When a Pca2_1 ZrO$_{2}$ (101) slab in vacuum (8 cation layers) (polar axis c, 1×2 cell, with 1 × (F⁻ added on the positive face and O replaced by F on the negative face) per 74 Å² cell) is calculated with LDA on r2SCAN+rVV10 geometries (remark: not checked against measurements; includes the effect of the field from its faces' net charge), the slab excess energy over the bulk crystal and isolated HF and H$_{2}$O at 0 K, divided by the combined area of both faces is 1.482 J m⁻², the energy above the monoclinic bulk (space group P21/c), with HF and H$_{2}$O referenced to the free molecules at 0 K is 468.8 meV per cation and the reaction energy per pair of surface charges added to the bare film, consuming HF and releasing H$_{2}$O (negative = favorable) is -5.008 eV.
We ran one-shot HSE06 on r2SCAN+rVV10 orbitals and geometries on a free-standing (111) slab of nonpolar orthorhombic (Pbcn) HfO$_{2}$ with 5 cation layers (indexed on a 4.9 × 5.7 × 5.2 Å cell, at -1.5% biaxial strain, bare) (remark: not checked against measurements; the film left that phase as it relaxed, and what it became depends on the search) and found that its slab excess energy over the equally strained bulk, divided by the combined area of both faces is 1.213 J m⁻² and its E$_{rel}$ (ref. bulk m-phase, P21/c, at zero strain) is 441.1 meV per cation.
We ran LDA on r2SCAN+rVV10 geometries on a Pca2_1 Hf$_{0.5}$Zr$_{0.5}$O$_{2}$ (111) slab in vacuum (3 cation layers) (polar axis c, Hf and Zr in alternate planes, with 4 × (O replaced by 2 F) on each face per 45 Å² cell) (remark: not checked against measurements; includes the effect of the field from its faces' net charge; it may have no barrier to the lower form; only metastable) and found that its slab excess energy over the bulk crystal and isolated HF and H$_{2}$O at 0 K, divided by the combined area of both faces is -0.911 J m⁻², its energy above the monoclinic bulk (space group P21/c), with HF and H$_{2}$O referenced to the free molecules at 0 K is -386.8 meV per cation and its energy of the exchange reaction between the bare film and HF, evolving H$_{2}$O, per O replaced by 2 F (negative if exothermic) is -1.719 eV.